Formula  Space group  Case  Method  Remark  Result
CoSn2Si2  Pmmn  -  DFT-r2SCAN  -  net magnetization 0.00 μB per atom
triclinic Be₂As₂O₇  P1̄  -  DD-r²SCANH with spin-orbit coupling  -  computed band-gap energy 6.18 eV
delafossite copper indium oxide  -  -  r²SCAN+U+rVV10  -  net magnetization 0.00 μB per atom
rhombohedral Ba₂MgC₆O₆N₆  R3̄  -  DFT-r2SCAN  -  net magnetization 0.00 μB per atom
tetragonal TiAg₄ intermetallic  I4/m  -  DFT-r2SCAN  -  B0 111 GPa
tetragonal zinc nickel ruthenium oxide ZnNiRuO₄  P4₁22  -  PBEsol+DMFT at 600 K, paramagnetic  -  maximum DMFT instantaneous local moment √⟨m_z²⟩ 2.01 μB; largest long-lived local moment along one axis in paramagnetic DMFT 1.84 μB; computed energy gap of the paramagnetic state from dynamical mean-field theory 0.0 eV
triclinic lithium niobium oxide Li₄NbO₅  P1̄  -  DFT-HSE06  the magnetic order is undecided  maximum magnetic moment on an individual atom 0.60 μB; μ_0M_s 0.12 T; lowest energy among non-FM spin configurations, referenced to FM 0.0 meV per magnetic atom
monoclinic silver phosphide Ag₄P₃  C2/m  no spin  r²SCAN+rVV10  -  crystallographic density Dx 6.89 g/cm³; cohesive energy (E_coh) 3.32 eV per atom; D(EF) 0.095 per eV per atom
monoclinic scandium ruthenium germanide ScRu₃Ge  P2₁/m  -  DFT-r2SCAN  -  cell volume per atom 15.6 Å3/atom
tetragonal Ni₈Pt intermetallic  I4/mmm  double counting: fixed, bands: pbesol, kelvin: 600  PBEsol+DMFT at 600 K with a fixed double counting  -  minimum of the magnetic-ion character at the VBM and at the CBM (DMFT, 0 if gapless or if the gap is set by a wide band) 0.00 %
monoclinic Ag₂S₂O₅  C2  -  r²SCAN+rVV10  -  cell volume per atom 14.3 Å3/atom
monoclinic VSi₁₇N₂₄  Pm  -  DFT-r2SCAN  -  crystallographic density Dx 3.24 g/cm³; energy above the lowest-energy combination of other phases 31 meV/atom; cohesive energy (E_coh) 5.98 eV per atom
La3Ni2O7  Cmcm  -  DFT-HSE06  -  ΔHf -2.70 eV per atom
VW  Pm-3m  (210) surface  DFT-r2SCAN  -  E_surf 3.43 J m-2
orthorhombic MgPd₂ intermetallic  Pnma  -  r²SCAN+DMFT at 600 K with a fixed double counting  -  minimum of the magnetic-ion character at the VBM and at the CBM (DMFT, 0 if gapless or if the gap is set by a wide band) 0.00 %
CaAlSn5  P4/mmm  -  DFT-r2SCAN  -  crystallographic density Dx 5.89 g/cm³; energy above the lowest-energy combination of other phases 183 meV/atom; cohesive energy (E_coh) 3.19 eV per atom; D(EF) 0.50 per eV per atom